First-principles data

Compound  Symmetry  System  Functional  DOS near EF (about ±0.2 eV) [states/eV per atom]  Spin polarization around the Fermi energy [%]  Maximum atom-resolved spin moment [μ_B]  Strain-induced change in total energy [meV atom⁻¹]  Average in-plane normal stress (+ tensile, − compressive) [GPa]
Fe2Co2PtNi  P4mm  -1.2% biaxial strain in the (001) plane  PBE  0.769  -58.35  2.811  2.015  -1.802